Computed values

crystal	symmetry	theory	elastic constant C33 [GPa]	elastic constant C44 [GPa]	Voigt-Reuss-Hill Poisson ratio ν_VRH	longitudinal wave speed c_L in a polycrystal [km/s]	speed of sound (shear waves, polycrystal) [km/s]	Debye temperature derived from elastic moduli [K]
SrInBi2	P4/mmm	PBEsol	58.94	24.26	0.297	2.840	1.526	163.3